DFT results

With r2SCAN+DMFT at 600 K, paramagnetic, we obtain for Cl₆LiMoRb₂ (space group Fm3̄m) (double counting: following, kelvin: 600) a largest long-lived local moment along one axis in paramagnetic DMFT of 2.80 μ_B and a maximum DMFT instantaneous local moment √⟨m_z²⟩ of 2.98 μ_B.